## Mg₄S₂SeTe (112̄0) surface [P3m1, trigonal], 6.3 Å thick film
PBEsol results
γ_surf: 0.5 J/m^2

## InNaPbPt (110) surface [F4̄3m, cubic], 7.3 Å thick film
PBE results
remark: doubtful: it includes the strain energy of another functional's geometry
γ_surf: 0.3 J/m^2

## zincblende GaN (110) surface, 11.3 Å thick film
LDA results
γ_surf: 2.1 J/m^2

## AlSi₂SrZn (112̄0) surface [P3m1, trigonal], 8.3 Å thick film
PBE results
γ_surf: 0.8 J/m^2

## ordered In₀.₈Ga₀.₂P (112̄0) surface [R3m, rhombohedral], 8.2 Å thick film
r2SCAN results
γ_surf: 0.7 J/m^2

## HfRe2 [P63/mmc], (10-10) surface, 9.0 Å film
MACE-MPA-0 (machine-learned potential) results
γ_surf: 2.7 J/m^2

## Al₆As₃P₂Sb (010) surface [Cm, monoclinic], 18.1 Å thick film
PET-OMAD-S (machine-learned potential) results
γ_surf: 0.9 J/m^2

## L10 FeNi (110) surface, 3.5 Å thick film
MACE-MPA-0 (machine-learned potential) results
γ_surf: 2.1 J/m^2

## WC-type NTa (112̄0) surface, 8.9 Å thick film
PBE results
γ_surf: 3.1 J/m^2

## MoW₂ (100) surface [C2/m, monoclinic], 14.3 Å thick film
PET-OMat-S (machine-learned potential) results
γ_surf: 3.5 J/m^2

## O₄ScTa (010) surface [P1̄, triclinic], 10.2 Å thick film
PBEsol results
γ_surf: 1.9 J/m^2

## GePb (110) surface [F4̄3m, cubic], 9.1 Å thick film
PBE results
γ_surf: 0.5 J/m^2